DFT results

Formula	Symmetry	System	Theory	Remark	Result
Hf2TiMoN2	Amm2	(010) surface, 7.5 Å film	DFT (PBEsol)	-	specific surface energy 2.7 J m⁻²
LaYAu₈Ag₄	P4/mmm, No. 123	-	r2SCAN meta-GGA	-	theoretical density 13.39 g/cm3; average nearest-neighbor distance 2.823 angstrom; cell length a 7.177 angstrom; unit cell dimension c 5.380 angstrom; mean interatomic distance between lanthanum and its 12 nearest neighbouring atoms 3.285 angstrom; mean interatomic distance between yttrium and its 12 nearest neighbouring atoms 3.234 angstrom
Pb₃Se₂Te	P2/m, No. 10	(110) surface, 11.4 Å thick layer	DFT-LDA	-	EA 4.2 eV
NiAu₅In₄	P1̄, No. 2	-	r2SCAN+SOC	-	density of states N(E) averaged over approximately E_F ± 0.4 eV 0.383 states/eV per atom
anti-CdI2-type dititanium monoxide	-	Re dopant on a Ti site (Re_{Ti}), substituted fraction x = 1/18	r2SCAN+SOC	-	density of states N(E) averaged over approximately E_F ± 0.4 eV 0.412 states/eV per atom
RbPt₂S₃	R3̄m, No. 166	Ag dopant on a Pt site (Ag_{Pt}) (6-fold site), substituted fraction x = 1/8	HSE06 hybrid DFT	doubtful: a missing or small moment may come from starting with too little spin, or none	theoretical energy gap between occupied and unoccupied states 0.000 eV
caesium lead bromide	R3̄c, No. 167	Ga dopant on a Pb site (Ga_{Pb}), substituted fraction x = 1/6	DFT (PBEsol)	-	substitutional energy 1.0 eV
BiAs3S6	P21/m	-	PET-OMAD-S+D3(BJ) (machine-learned potential)	-	formation energy from the elements -0.3 eV/atom
Ta₅Si₃N	P6₃/mcm, No. 193	-	r2SCAN meta-GGA	-	cell length a 7.437 angstrom; unit cell dimension c 5.376 angstrom
CuC₄N₂H₄Cl₂	-	two-dimensional (2D) nanosheet	DFT (PBEsol)	-	maximum atom-resolved spin moment 0.531 μ_B
Sb₂Se₂Te	R3m, No. 160	Si dopant on a Te site (Si_{Te}), substituted fraction x = 1/7	r2SCAN+D3(BJ)	-	substitutional energy 1.9 eV
BaMg₂Ga₆	Immm, No. 71	(100) surface, 4.3 Å thick layer	r2SCAN+SOC	-	vacuum work function 3.2 eV